* m-HfO2(001)/a-SiO2 heterostructure, added F atom (bonded to 1 Si at 1.67 Å; 1.5 Å into the amorphous SiO2 from the interface) at an O vacancy with added 2 F (charge -2; 0.2 Å into the amorphous SiO2 from the interface) in a stack: HSE06 (remark: one small model of the interface; atoms move off their sites) ground-state intrinsic atomic orbital (IAO) charge on the fluorine atom -0.57 e